crystal, case, method, remark, bond dissociation energy at 0 K [eV]
the gas-phase dissociation CHF2CF2CH2F → CHF2CF2CHF + H, "parent molecule: 1,1,2,2,3-pentafluoropropane", CCSD(T)//ωB97X-D3(BJ), not checked against measurements, 4.33
CCl3 + Br channel of gas-phase CCl3Br dissociation, -, B2GP-PLYP-D3(BJ)//ωB97X-D3(BJ), not checked against measurements, 2.19
CN + I channel of gas-phase ICN dissociation, parent molecule: cyanogen iodide, PBE0-D3(BJ)//ωB97X-D3(BJ), not checked against measurements, 3.49
reaction BF2(OH)(g) → BF2(g) + OH(g), -, PBE0-D3(BJ)//ωB97X-D3(BJ), not checked against measurements, 6.27
gas-phase dissociation LaCl2(SMe) → LaCl2 + SMe, -, B2GP-PLYP-D3(BJ)//ωB97X-D3(BJ), not checked against measurements, 3.72
gas-phase dissociation PbMe2 → PbMe + CH3, -, ωB97M-V//ωB97X-D3(BJ), not checked against measurements, 1.88
the gas-phase dissociation CFBr → CBr + F, -, PBE0-D3(BJ)//ωB97X-D3(BJ), not checked against measurements, 4.94
reaction HfCl3(OH)(g) → HfCl3(g) + OH(g), -, B2GP-PLYP-D3(BJ)//ωB97X-D3(BJ), not checked against measurements, 5.81
gas-phase dissociation GeMeBr3 → GeMeBr2 + Br, -, ωB97M-V//ωB97X-D3(BJ), not checked against measurements, 3.26
TiCl + Br channel of gas-phase TiClBr dissociation, -, B2GP-PLYP-D3(BJ)//ωB97X-D3(BJ), not checked against measurements, 4.44
ReO2 + Cl channel of gas-phase ReO2Cl dissociation, -, B2GP-PLYP-D3(BJ)//ωB97X-D3(BJ), not checked against measurements, 4.94
gas-phase dissociation GeHMe2Cl → GeMe2Cl + H, -, r²SCAN-D4//ωB97X-D3(BJ), not checked against measurements, 3.39
the gas-phase dissociation SiCl3(Me-amd) → SiCl2(Me-amd) + Cl, "Me-amd: N,N'-dimethylacetamidinato", B2GP-PLYP-D3(BJ)//ωB97X-D3(BJ), not checked against measurements, 4.58
Se(CF3) + H channel of gas-phase SeH(CF3) dissociation, -, r²SCAN-D4//ωB97X-D3(BJ), not checked against measurements, 3.26
gas-phase dissociation LaCl2(NMe2) → LaCl(NMe2) + Cl, -, ωB97M-V//ωB97X-D3(BJ), not checked against measurements, 5.45
gas-phase dissociation WOCl4(OMe2) → WOCl4 + Me2O, -, B2GP-PLYP-D3(BJ)//ωB97X-D3(BJ), not checked against measurements, 0.81
the gas-phase dissociation Al(O2CH)3 → Al(O2CH)2 + O2CH, -, PBE0-D3(BJ)//ωB97X-D3(BJ), not checked against measurements, 5.71
gas-phase dissociation Hacnac → CH3NHC(CH3)CHCO + CH3, parent molecule: 4-methylamino-3-penten-2-one, CCSD(T)//ωB97X-D3(BJ), not checked against measurements, 3.65
the gas-phase dissociation PH2Ph → PH2 + Ph, -, B2GP-PLYP-D3(BJ)//ωB97X-D3(BJ), not checked against measurements, 3.50
YCl + Cl channel of gas-phase YCl2 dissociation, -, ωB97M-V//ωB97X-D3(BJ), not checked against measurements, 4.86
gas-phase dissociation GeH3Ph → GeH3 + Ph, -, PBE0-D3(BJ)//ωB97X-D3(BJ), not checked against measurements, 3.62
CHF2CF2OCHCF3 + H channel of gas-phase CF3CH2OCF2CHF2 dissociation, "parent molecule: 1,1,2,2-tetrafluoroethyl 2,2,2-trifluoroethyl ether", ωB97M-V//ωB97X-D3(BJ), not checked against measurements, 4.23
the gas-phase dissociation InCl(OH) → InCl + OH, -, PBE0-D3(BJ)//ωB97X-D3(BJ), not checked against measurements, 1.60
gas-phase dissociation InH2(NHtBu) → InH2 + NHtBu, -, B2GP-PLYP-D3(BJ)//ωB97X-D3(BJ), not checked against measurements, 3.09
gas-phase dissociation AlCpMe2 → AlCpMe + CH3, -, r²SCAN-D4//ωB97X-D3(BJ), not checked against measurements, 3.02
CHF2CFCF3 + F channel of gas-phase CF3CF2CHF2 dissociation, "parent molecule: 1,1,1,2,2,3,3-heptafluoropropane", ωB97M-V//ωB97X-D3(BJ), not checked against measurements, 4.98
gas-phase dissociation Si(SiMe3)Cl3 → SiCl3 + SiMe3, -, B2GP-PLYP-D3(BJ)//ωB97X-D3(BJ), not checked against measurements, 3.57
gas-phase dissociation AlMePh → AlMe + Ph, -, r²SCAN-D4//ωB97X-D3(BJ), not checked against measurements, 2.42
BCl2 + O channel of gas-phase BOCl2 dissociation, -, r²SCAN-D4//ωB97X-D3(BJ), not checked against measurements, 5.87
Rh(PF3) + H channel of gas-phase RhH(PF3) dissociation, -, r²SCAN-D4//ωB97X-D3(BJ), not checked against measurements, 2.88
gas-phase dissociation Hf(OMe)4(CO) → Hf(OMe)4 + CO, -, PBE0-D3(BJ)//ωB97X-D3(BJ), not checked against measurements, 0.11
gas-phase dissociation PtCp(OH) → PtCp + OH, -, ωB97M-V//ωB97X-D3(BJ), not checked against measurements, 3.83